First-principles data

Crystal & Symmetry & System & Functional & Remark & E$_{surf}$ [J/m2] \\
\hline
Ag2InAlTe4 & I-4 & (110) surface & r2SCAN+rVV10 & perhaps lowered by a distortion & 0.59 \\
Cd$_{4}$OS$_{3}$(230) slab & Pmn2$_{1}$ & - & r2SCAN & - & 0.48 \\
Cs$_{2}$Lu$_{4}$Ga$_{4}$Hf$_{4}$O$_{21}$(0001) slab & P3 & - & r2SCAN & - & 0.25 \\
ordered Fe$_{7}$Ga$_{0.5}$Al$_{0.5}$(110) slab & Cmmm & - & r2SCAN & - & 2.42 \\
Sn$_{3}$As$_{4}$(111) slab & P-43m & - & r2SCAN & may be polar & 0.60 \\
BaNi$_{3}$P$_{7}$(112) slab & Imm2 & no spin & r2SCAN & - & 0.35 \\
NaGaSnP$_{2}$(21-30) slab & P6$_{3}$mc & - & r2SCAN+rVV10 & - & 0.95 \\
CuS$_{2}$(201) slab & Pa-3 & - & r2SCAN & - & 0.43 \\